Calculated properties

Mg4Pd5Be (space group Cmmm) by r²SCAN → shear modulus 28 GPa, Young's modulus 78 GPa
K4MgBr6 (space group R-3c) by r²SCAN+rVV10 → shear modulus 11 GPa, Young's modulus 27 GPa
FeGaAlSe4 (space group P222) by r²SCAN → shear modulus 26 GPa, Young's modulus 66 GPa
Rb8Hg4AlVSi2Te16 (space group P-42m) by r²SCAN+rVV10 → shear modulus 12 GPa, Young's modulus 29 GPa
Y4HfN5 (space group I4) by r²SCAN → shear modulus 138 GPa, Young's modulus 331 GPa
Pd2Al (space group I4/mmm) by r²SCAN → shear modulus 58 GPa, Young's modulus 157 GPa
CsMgSb (space group P4/nmm) by r²SCAN+rVV10 → shear modulus 13 GPa, Young's modulus 33 GPa
MnAl31O47F (space group P1) by r²SCAN → shear modulus 153 GPa, Young's modulus 380 GPa
InAlTiGeO6 (space group C2) by r²SCAN → shear modulus 16 GPa, Young's modulus 37 GPa
Ba3IrO6 (space group P21/c) by r²SCAN → shear modulus 37 GPa, Young's modulus 98 GPa
SnGeO4 (space group P2/c) by r²SCAN → shear modulus 112 GPa, Young's modulus 290 GPa
IrGaGe (space group F-43m) by r²SCAN → shear modulus 17 GPa, Young's modulus 48 GPa